DFT results

crystal & space group & system & theory & remark & E − E$_{WZ}$ [meV per atom] \\
\hline
aluminum nitride & P6$_3$/mmc & starting from the NiAs-type structure & AM05 & doubtful: it includes the strain energy of another functional's geometry & 259.3 \\